Simulation summary

With r²SCAN+rVV10 shifted to the HSE06 gap, we obtain for tetragonal rubidium sodium magnesium telluride (RbNaMgTe$_{2}$) in I-4m2, no. 119 a n$_{o}$(589 nm) of 2.34 and a refractive index along the c axis at 589 nm of 2.38.
Calculations on emplectite BiCuS$_{2}$ with r²SCAN+rVV10 shifted to the HSE06 gap yield a n (E ∥ a, λ = 589 nm) of 4.74, a refractive index n$_{b}$ at 589 nm of 4.08 and a refractive index along the c axis at 589 nm of 4.81.
With r²SCAN+rVV10 shifted to the HSE06 gap, we obtain for rhombohedral potassium thallium copper chloride (KTlCu$_{2}$Cl$_{6}$) in R-3, no. 148 a n$_{o}$(589 nm) of 3.23 and a refractive index along the c axis at 589 nm of 2.38.
With r²SCAN+rVV10 shifted to the HSE06 gap, we obtain for monoclinic Ag$_{2}$HgSiTeS$_{3}$ in Cm, no. 8 a refractive index n$_{b}$ at 589 nm of 2.83, a RI at 589 nm (55° from the c axis) of 3.02 and a RI at 589 nm (vibration direction 21° from a) of 3.23.
With r²SCAN+U shifted to the HSE06 gap, we obtain for tetragonal Cs$_{2}$TlVOF$_{5}$ in I4mm, no. 107 a n$_{o}$(589 nm) of 1.65 and a refractive index along the c axis at 589 nm of 1.79.
Calculations on UTaO5 in P2221 with r²SCAN+U shifted to the HSE06 gap yield a n (E ∥ a, λ = 589 nm) of 2.27, a refractive index n$_{b}$ at 589 nm of 2.12 and a refractive index along the c axis at 589 nm of 2.15.
With r²SCAN shifted to the HSE06 gap, we obtain for monoclinic sodium lithium copper oxide (Na$_{2}$Li$_{3}$CuO$_{4}$) in C2/m, no. 12 a RI at 589 nm (28° from the c axis) of 1.68, a refractive index n$_{b}$ at 589 nm of 2.12 and a RI at 589 nm (vibration direction 48° from a) of 2.19.
With r²SCAN shifted to the HSE06 gap, we obtain for orthorhombic ytterbium rhenium oxide (YbReO$_{3}$) in Pnma, no. 62 a n (E ∥ a, λ = 589 nm) of 1.83, a refractive index n$_{b}$ at 589 nm of 1.59 and a refractive index along the c axis at 589 nm of 1.46.
Calculations on trigonal Ba$_{2}$(CN$_{2}$)F$_{2}$ in P-3m1, no. 164 with r²SCAN shifted to the HSE06 gap yield a n$_{o}$(589 nm) of 1.59 and a refractive index along the c axis at 589 nm of 1.88.
Calculations on rhombohedral cesium thorium uranium oxide (Cs$_{2}$ThU$_{3}$O$_{12}$) in R-3m, no. 166 with r²SCAN shifted to the HSE06 gap yield a n$_{o}$(589 nm) of 2.00 and a refractive index along the c axis at 589 nm of 1.99.
With r²SCAN+U shifted to the HSE06 gap, we obtain for orthorhombic strontium yttrium chromium oxide (SrYCr$_{2}$O$_{8}$) in F222, no. 22 a n (E ∥ a, λ = 589 nm) of 1.94, a refractive index n$_{b}$ at 589 nm of 0.92 and a refractive index along the c axis at 589 nm of 1.09.
With r²SCAN shifted to the HSE06 gap, we obtain for tetragonal cesium chromium hydride (Cs$_{2}$CrH$_{5}$) in P4/mmm, no. 123 a n$_{o}$(589 nm) of 1.75 and a refractive index along the c axis at 589 nm of 1.78.
With r²SCAN+rVV10 shifted to the HSE06 gap, we obtain for trigonal Hg(ClO$_{4}$)$_{2}$·6H$_{2}$O in P-3m1, no. 164 a n$_{o}$(589 nm) of 1.59 and a refractive index along the c axis at 589 nm of 1.57. When Hg(ClO4)2(H2O)6 (phase not stated) is measured, the refractive index is 1.511 (at 589 nm, in the basal plane) and the refractive index is 1.509 (at 589 nm, along c).
Calculations on hexagonal rubidium silver selenide (RbAgSe) in P6$_{3}$/mmc, no. 194 with r²SCAN+rVV10 shifted to the HSE06 gap yield a n$_{o}$(589 nm) of 2.69 and a refractive index along the c axis at 589 nm of 2.12.
Calculations on triclinic C$_{17}$H$_{14}$NOP in P-1, no. 2 with r²SCAN+rVV10 shifted to the HSE06 gap yield a RI at 589 nm (vibration direction 36° from a) of 1.84, a n(589 nm) at 35° from the b axis of 1.86 and a RI at 589 nm (49° from the c axis) of 2.01.
With r²SCAN+U+rVV10 shifted to the HSE06 gap, we obtain for TlCuCrCl6 in C2 a RI at 589 nm (vibration direction 36° from a) of 2.01, a refractive index n$_{b}$ at 589 nm of 2.15 and a RI at 589 nm (39° from the c axis) of 2.23.
With r²SCAN shifted to the HSE06 gap, we obtain for LaGeSbO6 in P312 a n$_{o}$(589 nm) of 1.90 and a refractive index along the c axis at 589 nm of 1.89.
With r²SCAN+U shifted to the HSE06 gap, we obtain for tetragonal CrZrSbO$_{6}$ in P4$_{2}$nm, no. 102 a n$_{o}$(589 nm) of 2.04 and a refractive index along the c axis at 589 nm of 2.17.
Calculations on Zr2PdPtSn2 in Pm with r²SCAN shifted to the HSE06 gap yield a refractive index nearly perpendicular to (100) at a wavelength of 589 nm of 5.78, a refractive index n$_{b}$ at 589 nm of 5.84 and a RI at 589 nm (3° from the c axis) of 5.93.
With r²SCAN shifted to the HSE06 gap, we obtain for trigonal Pa(SO$_{4}$)$_{2}$F in P-3m1, no. 164 a n$_{o}$(589 nm) of 2.03 and a refractive index along the c axis at 589 nm of 1.90.
With r²SCAN+U+rVV10 shifted to the HSE06 gap, we obtain for monoclinic MnGa$_{2}$I$_{2}$Br$_{6}$ in C2/m, no. 12 a refractive index n$_{b}$ at 589 nm of 1.89, a refractive index nearly perpendicular to (100) at a wavelength of 589 nm of 1.98 and a RI at 589 nm (4° from the c axis) of 2.07.
Calculations on triclinic sodium neptunium niobium nitride (Na$_{3}$Np$_{2}$NbN$_{6}$) in P-1, no. 2 with r²SCAN shifted to the HSE06 gap yield a RI at 589 nm (33° from the c axis) of 2.38, a n(589 nm) at 32° from the b axis of 2.79 and a RI at 589 nm (vibration direction 35° from a) of 3.23.
With r²SCAN+U+rVV10 shifted to the HSE06 gap, we obtain for CsYMnCl6 in P312 a n$_{o}$(589 nm) of 1.67 and a refractive index along the c axis at 589 nm of 1.66.
Calculations on monoclinic calcium aluminum vanadium oxide (Ca$_{2}$AlVO$_{6}$) in C2/m, no. 12 with r²SCAN shifted to the HSE06 gap yield a RI at 589 nm (3° from the c axis) of 2.52, a refractive index n$_{b}$ at 589 nm of 2.53 and a refractive index nearly perpendicular to (100) at a wavelength of 589 nm of 2.53.